Simulation summary

Formula & Symmetry & System & Theory & Result \\
\hline
Mo8W2Nb(001) & C2/m, no. 12 & film 11.9 angstroms in thickness & vdW-DF2 & DOS within ~0.2 eV of EF 0.705 states/eV per atom \\
WMn2Ba3O9 & P-3m1, no. 164 & Mg atom occupying a Mn lattice site (Mg_Mn), 1 in every 4 substituted & PBEsol & cell spin magnetic moment 11 Bohr magnetons; max. atomic spin moment ms 3.465 Bohr magnetons \\
CrLiRb2Br6(10-10) & P-3m1, no. 164 & film 12.6 angstroms in thickness & PBEsol & ionization potential 5.24 eV \\
AlInSc2N4 & P4mm, no. 99 & - & r²SCAN & hole effective mass mh* harmonically averaged over directions 0.613 m₀ \\